First-principles data

At the HSE06 level, K4Mn2O7 [C2/m] shows a calculated minimum vertical gap between the valence and conduction bands of 3.07 eV.
At the r2SCAN+rVV10 level, the 119Sn Mössbauer parameters of PdSnS3 [C2/m] shows a Sn IS vs. CaSnO3 or SnO2 of 1.44 mm/s, a ΔEQ(Sn) of 0.10 mm/s, a Vzz(Sn) of -1.08 ×10²¹ V/m² and a Sn-site field-gradient asymmetry parameter of 0.95.
According to r2SCAN shifted to the HSE06 gap+SOC, Al2BiAs [I-42d] has a calculated absorption onset relative to the band gap of 0.17 eV, an E_onset (direct absorption, α = 10/μm) of 2.23 eV, an α at 589 nm (direct transitions only) of 5.5 per μm and an ideal PCE at 0.5 μm absorber thickness (direct transitions only) of 27.1 %.
At the r2SCAN level, PdGaAl4 [I41/amd] shows an enthalpy of formation of -0.37 eV per atom.
According to r2SCAN, LaRu4P12 [Im-3] has a R(450 nm) of 46 %, a R(550 nm) of 45 %, a R(633 nm) of 44 % and a R(650 nm) of 43 %.
According to r2SCAN, Ca3Ni7Ga2 [R-3m] has a plasma energy of 2.91 eV, an RMS Fermi velocity of 2.79 ×10⁵ m/s, a bulk resistivity × electron mean free path of 17.3 ×10⁻¹⁶ Ω m², a plasma frequency along the direction where it is lowest of 2.32 eV, a plasma frequency along the direction where it is highest of 3.83 eV and a ρλ along the most favorable axis of 11.4 ×10⁻¹⁶ Ω m².
According to r2SCAN+rVV10, calcium chlorite [Ccce] has a Vzz(Ca) of 2.01 ×10²¹ V/m², a Ca-site field-gradient asymmetry parameter of 0.19, a magnitude of e²qQ/h at the Ca site of 1.98 MHz, a max. NQR freq. (Ca) of 0.424 MHz, a Vzz(Cl) of -55.4 ×10²¹ V/m² and a Cl-site field-gradient asymmetry parameter of 0.47.
At the r2SCAN level, PdPO4·H2O [C2/c] shows an enthalpy of formation of -1.39 eV per atom.
At the HSE06 level, Sb2SiTe4 [R-3m] shows a calculated minimum vertical gap between the valence and conduction bands of 0.44 eV, a calculated Eg (with SOC) of 0.09 eV and a calculated Eg^dir (with SOC) of 0.09 eV.
According to r2SCAN, Ce2Ir5B2 [R-3m] has an average interband ε₂ between 800 and 2500 nm of 46.
According to r2SCAN+rVV10, BaCaBi [P4/nmm] has an average Ba Bader charge of 1.08 e, an average Ca Bader charge of 1.21 e and an average Bi Bader charge of -2.29 e.
At the r2SCAN+rVV10 level, BiSb2 [C2/m] shows a Bi 6s partial density of states at the Fermi level per eV per Bi atom of 0.001, a Bi 6p partial density of states at the Fermi level per eV per Bi atom of 0.011, a Sb 5s partial density of states at the Fermi level per eV per Sb atom of 0.003 and a Sb 5p partial density of states at the Fermi level per eV per Sb atom of 0.014.
According to r2SCAN, TiCuGeAs [P4/nmm] has a real part of the dielectric function at 633 nm of 6.7 and a dielectric loss factor ε″ at 633 nm wavelength of 20.
At the r2SCAN level, CaScNi2P2 [P-3m1] shows a R(450 nm) of 39 %, a R(550 nm) of 44 %, a R(633 nm) of 40 % and a R(650 nm) of 42 %.
At the r2SCAN level, IrPtSn2 [Pmma] shows a real part of the dielectric function at 633 nm of -6.0 and a dielectric loss factor ε″ at 633 nm wavelength of 14.
According to r2SCAN, TaIrCu4 [F-43m] has an enthalpy of formation of -0.17 eV per atom.